Simulation summary

silicon (space group Fd3̄m, no. 227), Ag on an interstitial site at the Shockley partial with a 30° angle between Burgers vector and dislocation line, Burgers vector 1/6⟨112⟩, line along ⟨110⟩, glide plane (111), core structure: glide set, with its core atoms paired along the line, one defect per 15.4 Å of line by HSE06 on r2SCAN geometries (remark: not checked against measurements) -> thermodynamically stable defect charge state at the core, midgap Fermi level 1 e, ground-state charge of the defect in bulk material away from the dislocation, EF at the middle of the band gap 1 e, ε(+1/0) − E_VBM,bulk at the core 0.93 eV